First-principles data

We ran MACE-MPA-0+D3(BJ) (machine-learned potential) on SnGeSi2O8 (space group P2/m) (+1.2% biaxial strain in the (001) plane) and found that its energy relative to the unstrained cell is 3.265 meV/atom and its mean in-plane stress, positive in tension is 4.647 GPa.